At the r2SCAN level, calcium cobalt rhodium germanide (CaCoRhGe2) (I-4m2, tetragonal) shows a shear modulus of 63.7 GPa, a Young's modulus of 158 GPa, a Poisson ratio of 0.24, a density of 6.78 g/cm³, a hydrostatic bulk modulus of 99.9 GPa and a universal anisotropy index of 0.10.
At the r2SCAN level, lanthanum gold zinc silicide (La2AuZnSi2) (P-6m2, hexagonal) shows a site moments (La) of 0.04 μB.
According to r2SCAN, Y5Ir2Ag (I4/mcm) has a plasma frequency of 2.19 eV, a rms Fermi velocity of 2.70 ×10⁵ m/s, a resistivity times mean free path of 29.5 ×10⁻¹⁶ Ω m², a lowest plasma frequency of 2.03 eV, a highest plasma frequency of 2.27 eV and a resistivity times mean free path along best axis of 28.0 ×10⁻¹⁶ Ω m².
At the r²SCAN+rVV10 level, C26H34O8 (P1, triclinic) shows an energy above hull of 182 meV/atom, a cohesive energy of 4.73 eV/atom and a density of 1.40 g/cm³.
According to r2SCAN, Nb5IrPt4 intermetallic (P4/mmm, tetragonal) has a bulk modulus of 252 GPa.
According to r2SCAN, Zr2Pd3 intermetallic (Cmcm, orthorhombic) has a mean interband ε2 from 800 to 2500 nm of 33.
According to r2SCAN, CsHg2 intermetallic (Imma, orthorhombic) has an elastic constant (C44) of 6.3 GPa, an elastic constant (C55) of 6.1 GPa and an elastic constant (C66) of 4.4 GPa.
According to r2SCAN, Ti8C3N2 (C2/m, monoclinic) has a unscreened plasma energy of free electrons of 2.72 eV, a least unscreened plasma energy over polarisations of 2.14 eV, a lowest plasmon of 17.39 eV, a sunlight absorbed by an opaque piece of 47 %, a daylight through a 10 nm film of 28 % and a width of hyperbolic range of 0.00 eV.